Calculated properties

crystal, case, functional, Ru 3d5/2 core-electron binding energy (CEBE) from E_F on a scale anchored to one measured line [eV], Ru 3d5/2 CLS relative to the substrate component [eV]
Ru(0001) with one fcc-bound H atom per top-layer Ru atom, "surface Ru atom (bonded to H and 12 Ru; 2.1 Å below the adsorbate-free surface's top heavy atom; one of 3 alike) beside adsorbed atomic Cl, adsorption density 0.99 nm⁻²", RPBE ΔSCF on r2SCAN+rVV10 geometries, 280.07, 0.08